Calculated properties

When an O vacancy (charge +2; 0.6 Å into the amorphous SiO2 from the interface; nearest its centre are Hf at 2.1 Å, O at 2.2 Å and O at 2.4 Å) in a stack of monoclinic HfO2(001) on amorphous SiO2 is calculated with PBEsol on HSE06 geometries (remark: atoms' shifts narrowly missed their lab check; one small model of the interface), the defect-induced ΔEB(O 1s) (initial state, one atom 2.9 Å from the defect center, lower of 2 distinct values there) is 0.63 eV, the defect-induced ΔEB(O 1s) (initial state, one atom 2.9 Å from the defect center, higher of 2 distinct values there) is 1.05 eV, the Si 2p ΔBE due to the defect (initial state, single atom, r = 2.9 Å from the defect centre) is 0.80 eV, the O 1s ΔBE due to the defect (initial state, single atom, r = 3.0 Å from the defect centre) is 0.87 eV, the O 1s ΔBE due to the defect (initial state, single atom, r = 3.4 Å from the defect centre) is 0.60 eV and the Hf 4f ΔBE due to the defect (initial state, single atom, r = 3.6 Å from the defect centre) is 0.81 eV.
When a C atom (bonded to 3 H and O) of intact adsorbed MeOH on hydroxylated m-HfO2(-111) surface with terminal OH, bridging OH and H2O coverages of 2.3, 2.3 and 2.3 nm⁻² (θ = 0.76 nm⁻²) is calculated with r2SCAN on r2SCAN+rVV10 geometries, the atoms-in-molecules (AIM) charge on C in the ground state is 0.48 e, the final-state partial charge on C from Bader analysis, including the charge of the core hole is -0.58 e and the increase in the adsorbate's Bader electron population with the core hole (an overestimate of the charge transfer) is 0.14.